Simulation summary

When the Co-Ni-Cu-Sn compound CoNiCuSn (No. 47) is calculated with MACE-MPA-0 (machine-learned potential), the volume is 13 Å³/atom.